DFT results

HgMnTe2 (P3m1) was studied in HSE06 (remark: not the ground state), where its largest local spin magnetic moment μ_spin equals 4.492 Bohr magnetons.
Li3CrO8 (I-42m) was studied in vdW-DF2 (remark: doubtful), where its harmonic average of the effective mass of holes over crystal directions equals 2.831 m0.
Within HSE06, SnHg2Zn2Se5 (R3m) is found to have a calculated band gap of 0.56 eV.
Within PBEsol, ScRhGa (Pnma) is found to have a formation enthalpy of -0.87 eV atom⁻¹.
TiCu4Cd (F-43m) was studied in r2SCAN, where its formation enthalpy equals -0.06 eV atom⁻¹.
C8H28F10N4O2Ti2 (P2_1/c) (at a pressure of 2.5 GPa) was studied in HSE06 (remark: not the ground state), where its largest local spin magnetic moment μ_spin equals 0.877 Bohr magnetons.
Within BLYP, IrCo3CuAl3 (P4mm) is found to have a near-Fermi-level density of states (DOS, window half-width ≈ 0.2 eV) of 0.663 states/eV per atom, a spin polarization P close to the Fermi level of -40.38 % and a largest local spin magnetic moment μ_spin of 1.595 Bohr magnetons.
Within r2SCAN, CsMnBr3 (P6_3/mmc) ((0001) in-plane biaxial strain of +2%, no out-of-plane cell relaxation) (remark: not the ground state) is found to have an average electron effective mass of 1.54 m0.